Q: What does optB86b-vdW give for a neutral bismuth vacancy defect in rhombohedral Bi2PbS4 [R-3m] (28-atom cell, chemical potentials of the pure elements) (remark: doubtful: it includes the strain energy of another functional's geometry)?
A: The formation energy is 4.03 eV.